- CaAu4P2 (R-3m): DFT (PBEsol) DOS within ~0.2 eV of EF 0.197 states/eV per atom